Computed values

We ran r2SCAN on Ru₃Co in P6̄m2 and found that its shear modulus of elasticity is 161 GPa, its Young's modulus is 408 GPa, its Poisson's ratio ν is 0.27, its density ρ is 11.6 g/cm3, its bulk modulus under hydrostatic loading is 291 GPa and its universal anisotropic index is 0.10.
We ran r2SCAN on EuGe₂ in Cmmm and found that its electric field gradient Vzz at Eu is -4.81 ×10²¹ V/m², its EFG asymmetry parameter η at the Eu site is 0.75, its absolute value of eQV_zz/h at the europium nucleus is 105 MHz, its frequency of the uppermost Eu NQR line is 29.0 MHz, its electric field gradient Vzz at Ge is -8.23 ×10²¹ V/m² and its EFG asymmetry parameter η at the Ge site is 0.67.
When C₁₈H₃₀Ag₆N₄O₁₈S₂ in P1̄ is calculated with r2SCAN+rVV10, the energy above hull (E_hull) is 190 meV atom⁻¹, the cohesion energy is 4.45 eV/atom and the density ρ is 2.91 g/cm3.
When La5As4S in Immm is calculated with r2SCAN+rVV10, the volume-specific absorption cross-section σ_abs/V of a small sphere in H₂O (400–700 nm) is 10 μm²/μm³ and the volume-specific absorption cross-section σ_abs/V of a small sphere in H₂O (700–1350 nm) is 3.1 μm²/μm³.
We ran r2SCAN on AlRhNiSc in F4̄3m and found that its second-order elastic constant C11 is 166 GPa, its second-order elastic constant C12 is 155 GPa and its second-order elastic constant C44 is 79.3 GPa.
We ran r2SCAN on AlMg₃₀CuO₃₂ in P4/mmm and found that its average Bader volume of Cu is 10.5 Å³, its average Bader volume of Mg is 4.5 Å³, its average Bader volume of Al is 3.3 Å³ and its average Bader volume of O is 14.0 Å³.
When C₂H₈N₄O₄Se in P1̄ is calculated with r2SCAN+rVV10, the number of electrons in occupied 2p states per N atom is 4.1, the centroid of the occupied N 2p PDOS (E_VBM = 0) is -5.38 eV, the number of electrons in occupied 4p states per Se atom is 2.2 and the centroid of the occupied Se 4p PDOS (E_VBM = 0) is -4.61 eV.
We ran r2SCAN on CaScZn17 in R3m and found that its spectral position of the reflectivity minimum is 620 nm and its reflectivity at the bottom of the spectral dip is 58 %.